With DFT (r2SCAN), we obtain for a neutral Hf vacancy in Zn2HfO4 [Imma] (28-atom cell) (remark: doubtful) a largest local spin magnetic moment μ_spin of 0.743 Bohr magnetons.
Calculations on a neutral interstitial H atom in potassium indium double tungstate (KInW2O8) [#164] (cell size N_atoms = 36) with hybrid DFT (HSE06) (remark: doubtful: two programs disagree under PBEsol) yield a largest local spin magnetic moment μ_spin of 0.384 Bohr magnetons.